Computed values

Q: What does r²SCAN give for As1 Ca2 Cs2 P1 (space group P4mm)?
A: The volume is 36 A^3/atom.

Task: estimate the r²SCAN result for CdHgZn2S4 (space group I-42m) (-2% uniaxial strain along [001]).
Answer: volume 22 A^3/atom